the Ti-Ni-Ag compound TiNiAg [I4mm] was studied in SCAN+rVV10, where its volume equals 14.2 Å³ per atom. Within r2SCAN+SOC, ordered LaRuGe0.5Si0.5 [P4mm] (pressurized to 6 GPa) is found to have a volume of 20.4 Å³ per atom. Within r²SCAN, the Mg-Pd-Sn compound Mg4PdSn [I422] is found to have a volume of 21.1 Å³ per atom. Within HSE06+D3(BJ), Cu2VTeS3 [Cm] ((001)-plane biaxial strain: +0.75%) is found to have a volume of 20.5 Å³ per atom. Within PET-OMAD-S (machine-learned potential), Mg3CdS4 [P-43m] (-1.5% uniaxial strain along [001]) is found to have a volume of 23.0 Å³ per atom. CdZnSSe [Pmm2] was studied in optPBE-vdW, where its volume equals 25.0 Å³ per atom. Within HSE06, the Ag-Au-Zn compound Ag2Au3Zn [P4/mmm] is found to have a volume of 17.0 Å³ per atom. Within PBEsol, ordered YSc0.5In0.5N2 [Cmmm] ((001)-plane biaxial strain: -1.2%) is found to have a volume of 12.9 Å³ per atom. K2SrOsO6 (potassium strontium osmium oxide) [Fm-3m] was studied in SevenNet-l3i5+D3(BJ) (machine-learned potential), where its volume equals 16.0 Å³ per atom. WVC2 (tungsten vanadium carbide) [P31m] was studied in r²SCAN, where its volume equals 10.5 Å³ per atom. LuScTa2O8 [C2] was studied in MACE-MPA-0 (machine-learned potential), where its volume equals 11.7 Å³ per atom. KNa2P (potassium sodium phosphide) [Pmmn] was studied in PET-OMAD-S (machine-learned potential), where its volume equals 27.7 Å³ per atom.